Computed values

At the r2SCAN on r2SCAN+rVV10 geometries level, a surface Zr atom (bonded to 6 O, and to O of the adsorbate; 1.3 Å below the adsorbate-free surface's top heavy atom) beside intact adsorbed H2O2 on hydroxylated m-ZrO2(-111) slab with 4.5 bridge-bonded OH per nm² of surface (surface coverage 0.75 nm⁻²) (remark: at best metastable, as a reacted form is lower; a bond of the surface opens) shows a Zr Bader charge (ground state) of 2.68 e and a final-state partial charge on Zr from Bader analysis, including the charge of the core hole of 2.72 e.
At the r2SCAN+rVV10 level, a surface Mo atom (bonded to O and 10 Mo, and to Cl of the adsorbate; 1.1 Å below the adsorbate-free surface's top heavy atom; one of 4 alike) beside reacted WCl5 (split into Cl4W (on Mo and O) and Cl (on Mo)) on Mo(110), with half a layer of O in threefold hollows (2×1) (coverage 0.89 per nm²) (remark: other products may be lower) shows a r(Mo-O) of 2.05 Å, a shortest Mo–Mo bond length of 2.60 Å, a max. Mo-Mo bond distance of 3.23 Å and a molybdenum–chlorine bond distance to the adsorbate of 2.61 Å.
According to HSE06 ΔSCF on r2SCAN+rVV10 geometries, a C atom (in C5H14NOSn; bonded to 3 H and N; one of 2 alike) of the adsorbed product of the step O-Sn(iPr)(NMe2)2* + H2O → O-Sn(iPr)(NMe2)(OH)* + HNMe2 (earlier: Sn(iPr)(NMe2)3 binds at O-H and loses NMe2 as HNMe2) on amorphous InGaZnO4 with a surface OH density of 6.9 nm⁻² (surface coverage 0.86 nm⁻²) (remark: its lab check passed, but had no case like this; one small patch, and a learned potential made the glass; the surface is metastable, as it has a lower form; the product may have lower forms) has an EB(C 1s) (adsorbate-free surface E_vac = 0, calibrated to one experimental line) of 290.54 eV.
According to r2SCAN+rVV10, a shorted capacitor of tetragonal (P4mm) BaTiO3 (001) between Pt(001) electrodes (17 cation planes thick, ending in TiO2, fcc Pt strained to fit the film, abrupt single-domain model, with Al in place of all the outermost cations at its top interface, polarized toward the top interface, reached by spontaneous reversal from the opposite polarity) (remark: not checked against measurements; carriers spilled into the film in r2SCAN+rVV10, so barriers and fields reflect a pinned band edge, not the interface) has an out-of-plane internal field E_int in the film (positive if parallel to the polarization) of -1.6 MV/cm.
At the HSE06 ΔSCF on r2SCAN+rVV10 geometries level, a surface Ga atom (bonded to 3 O, and to Cl of the adsorbate; 0.1 Å below the adsorbate-free surface's top heavy atom; Ga-O 1.80 to 1.88 Å, Ga-adsorbate Cl 2.27 Å) beside reacted SiHCl3 (split into Cl2HSi (on Ga and O) and Cl (on Ga)) on bare β-Ga2O3(010) (coverage 0.73 per nm²) (remark: its lab check passed, but had no case like this; the surface is metastable, as it has a lower form; other products may be lower) shows a XPS chemical shift of Ga 2p3/2 from the substrate component of 0.98 eV.
According to HSE06 hybrid DFT, an O vacancy near the interface of amorphous La2O3 on amorphous SiO2 (6.1 Å into the amorphous La2O3 from interface 1) (remark: one site in one model; a nearby site is lower; a lower state of another sort isn't counted; includes a wider rearrangement of the stack; a lower structure may be missing; this method missed its lab check) has a thermodynamic transition level ε(+2/+1) relative to the valence band maximum of amorphous La2O3 of 3.27 eV.
According to DFT (PBEsol), Mg cluster with 4 atoms on Ru(0001) (best structure from the search, no reaction with the substrate) (remark: the same calculation in r2SCAN+rVV10 missed its lab check) has an energy released per atom when isolated adatoms aggregate into the cluster (positive if exothermic) of -0.12 eV, a formation energy per atom with respect to bulk metal of -0.76 eV, a binding energy per atom relative to free atoms (positive = bound) of 2.48 eV and an energy required to break up into separate 2- and 2-atom clusters on the surface of -0.25 eV.
According to CCSD(T)//ωB97X-D3(BJ), the gas-phase dissociative electron attachment e⁻ + SiCl2(NMe2)2 → SiCl2(NMe2) + NMe2⁻ (remark: not checked against measurements) has a thermochemical onset at 0 K of 3.76 eV.
At the LC-ωPBE-D3(BJ)/SMD//B3LYP-D4 level, aqueous Si–H oxidation of SiH2(OH)-H with H2O2 as the oxidant (pathway other than the lowest located, oxidation via two or more elementary steps, 3 additional waters treated explicitly, 1 molar etchant) (remark: this method missed its lab check) shows an effective activation Gibbs energy at 25 °C (maximum rise above the lowest preceding minimum, reactants included) of 151.4 kJ mol⁻¹.
At the r2SCAN on r2SCAN+rVV10 geometries level, a freestanding Hf0.5Zr0.5O2 membrane with (101) faces and 8 cation layers, derived from the polar oIII polymorph (Pca2_1) (spontaneous polarization along c, Hf and Zr on alternating atomic planes, 1 F⁻ per 37 Å² added at the positive surface with an equal number of O exchanged for F at the negative one) (remark: not checked against measurements; the bare film is only metastable) shows a formation energy per surface charge pair from the bare film and HF, with H2O as byproduct (negative values are favorable) of -4.182 eV.
According to HSE06 (partly with r2SCAN force constants) + T-matrix and Boltzmann transport, substitutional zinc on the silicon site in 4H-carborundum (polytype 4H, site Si_h, q = -1, unpaired electrons: 1, N_def = 1E20 cm^-3, carrier scattering excluded, direction-averaged) (remark: the same calculation in r2SCAN missed its lab check on dopants that give free carriers; the defect's scattering is probably a little low; leaves out scattering by the defect's spin or reorientation; rough, as its electronic state depends on the k-points) has a reduction in lattice thermal conductivity at 300 K of 60 % and an increase in thermal resistivity at 300 K of 3.2 m K/kW.
At the r2SCAN meta-GGA level, Hf-site Au in amorphous Hf41Si11N48 (averaged over sites) (remark: not checked against measurements; a learned potential made the glass; some hops differ from the host atom's; some hops end in hardly any well; sites were chosen for an easy hop of the host's atom) shows a vacancy-hop activation energy relative to Hf self-diffusion (migration barrier difference minus binding energy) of -0.66 eV.
According to HSE06-D3(BJ)//r2SCAN+rVV10, the reaction Sc* + 3 F* + 2 N2H4(g) → Sc vacancy + ScF3(N2H4)2(g) at a top Sc atom (originally bonded to 5 F) on fivefold site of ScF3(100) (1.62 nm² surface cell) (remark: not checked against measurements; includes a rearrangement of the surface; the vacancy's form may be peculiar to r2SCAN+rVV10) has a ΔE_rxn per atom removed (overall reaction) of 3.22 eV.
According to B3LYP-D4/C-PCM, the intermediate in the aqueous cleavage of the Si-H bond of Si(SiH3)3-H (a cluster model of silicon) by F⁻ (1 further explicit water, etchant at 1 mol/L, associative path; at this point: adduct) has a r(Si–H_leaving) of 1.494 Å, a new Si–F bond length of 1.871 Å and a bond angle between the newly attached and departing groups of 87 °.
At the r2SCAN molecular dynamics level, the recoil ejection of SiO from the surface of H-capped Si0.5Ge0.5(100)-(2×1) surface (one H per dimer atom) to which 0.8 O per nm² have been added (outward-normal kick to the whole SiO group incl. shared ligands, 3 Si-Ge and 1 O-Si bonds to the surface, Si 2.83 Å below the highest atom, 1.22 nm² cell, 0 K) (remark: not checked against measurements; it probably has to squeeze past another atom; the threshold for a recoil of one of its atoms alone could be quite different) shows a recoil energy at the ejection threshold of 10.2 eV and a threshold recoil energy divided by the unrelaxed removal energy of 1.38.
According to r2SCAN meta-GGA, an O atom (neighbours Ga at 1.81 Å (which has 4 O), Zn at 1.88 Å (4 O), In at 2.15 Å (5 O); 3.6 Å from the defect) at an O vacancy (charge 0; the missing O was bonded to 2 In and 1 Ga; nearest metals In at 1.7 Å, Ga at 1.8 Å, In at 2.6 Å, Zn at 3.7 Å and Ga at 3.8 Å) in amorphous In-Ga-Zn-O (In:Ga:Zn = 10:1:1) (remark: such values missed their lab check; a learned potential made the glass) has a ¹⁷O QCC (C_Q) of 4.81 MHz and an asymmetry parameter of the nuclear quadrupole interaction of 0.37.
According to r2SCAN+rVV10, ZrN(100) + 1.2 H/nm² (adsorbed on the bare surface) (0.84 nm² surface cell) has a mean Bader charge of added H bonded to 1 Zr of -0.64 e and a mean H-Zr bond length for added H bonded to 1 Zr of 1.939 Å.
According to PBE0-D3(BJ)/SMD//B3LYP-D4, Si(OH)F2–GeH3 + H2O (aqueous Si–Ge cleavage, SiGe cluster model) (3 additional explicit water molecules, pure water, associative mechanism) (remark: this method missed its lab check; the change with temperature is unreliable; ωB97M-V's barriers for Ge and SiGe are far above those from measured etch rates) has a decadic logarithm of the Eyring–Polanyi rate per bond in s⁻¹ at 80 °C in neat water of 1.5 and a decadic logarithm of the Eyring–Polanyi rate per bond in s⁻¹ at 160 °C in neat water of 2.1.
According to r2SCAN with a full core hole, an O atom (neighbours Ga at 1.90 Å (which has 4 O), Ga at 1.93 Å (4 O), Ga at 1.98 Å (5 O); 2.38 Å from the defect) at an O vacancy (charge 0; the missing O was bonded to 3 Ga; nearest metals Ga at 1.5 Å, Ga at 1.6 Å, Ga at 2.4 Å, In at 3.4 Å and Ga at 3.4 Å) in amorphous In-Ga oxide (In:Ga = 1:1) (1 eV broadening, energy scale calibrated to ZnO's measured peak) (remark: not checked against measurements; a learned potential made the glass) has an O K-edge peak absorption cross section (single peak) of 1.30 Mb.
According to HSE06 hybrid DFT, the complex formed by an oxygen self-interstitial and substitutional hafnium on the aluminum site in corundum (aluminum(III) oxide) (charge +2, spin 1/2, about C1 symmetry, nucleus: O with 4 Al at 1.87 to 2.03 Å, 3.55 Å from the atom with the most spin) has a ¹⁷O principal hyperfine coupling constant (smallest in magnitude) of -1.10 MHz, an intermediate-magnitude principal value of the ¹⁷O hyperfine tensor of -1.14 MHz, an oxygen-17 hyperfine interaction tensor eigenvalue farthest from zero of -10.1 MHz and a core contribution to the ¹⁷O Fermi contact term of 2.29 MHz.
At the RPBE on r2SCAN geometries level, the recoil ejection of H from the surface of H/Si(110) (initially one H atop each surface Si) with 0.8 × 10¹⁴ cm⁻² of added HCl (1.25 nm² slab at 0 K, outermost H launched along the outward normal, 1 bond to substrate Si) (remark: the same calculation in r2SCAN missed its lab check on differences between elements' cohesive energies) shows an energy required to fully detach neutral H without re-optimisation of any atomic positions of 3.48 eV.
At the HSE06 on r2SCAN geometries level, an O atom (bonded to 2 In and 1 Ga; to 3 In and 1 Ga without the defect; 3.43 Å from the defect) at an O vacancy holding two H (charge +2; as one H on metal and a hydroxyl; the missing O was bonded to 2 In, 1 Ga and 1 Zn; nearest metals Zn at 1.8 Å, Ga at 1.9 Å, In at 2.8 Å, In at 2.8 Å and In at 3.2 Å) in amorphous In-Ga-Zn-O (In:Ga:Zn = 3:2:1) (remark: such values missed their lab check; a learned potential made the glass) shows a ¹⁷O QCC (C_Q) of 2.85 MHz.
At the HSE06 on r2SCAN geometries level, an In atom (bonded to 7 O; 3.02 Å from the defect) at interstitial H (charge -1; as a hydroxyl; nearest metals Ga at 2.3 Å, Ga at 2.5 Å, In at 2.5 Å, Ga at 2.9 Å and In at 3.0 Å) in amorphous indium gallium oxide with an atomic In:Ga ratio of 1:2 (remark: such values missed their lab check, which had only other elements; a learned potential made the glass; metals trap two of the electrons, and in HSE06 such forms are almost never as stable as charge +1; includes a lasting rearrangement of the glass) shows a ¹¹⁵In nuclear quadrupole coupling constant (C_Q) of 254 MHz.
According to r2SCAN+rVV10, the reaction N-H* + ZnMe2 → N-ZnMe* + CH4 (first ligand exchange) on β-Si3N4(0001) with 6.0 NH2 and 6.0 NH per nm² (1.50 nm² cell) (remark: not checked against measurements) has a reactant adsorption energy (negative if bound) of -0.60 eV, an overall reaction energy ΔE (isolated reactants → isolated products) of -0.84 eV, a reaction energy at the best site found, after byproduct desorption and relative to the separated reactants of -1.08 eV, a relative energy of the adsorbed product state before desorption (separated reactants = 0) of -1.00 eV and a desorption energy of the gaseous byproduct of 0.16 eV.